First-principles data

A 2D sheet of MgCl2 (+1% in-plane biaxial strain) was studied in HSE06, where its electron effective mass m* equals 0.40 m0.